DFT results

Calculations on Cd₇HgO₈ (Cmmm, #65) with rev-vdW-DF2 yield an energy relative to the composition-weighted average of HgO and CdO in their Pnma forms of 17.05 meV atom⁻¹.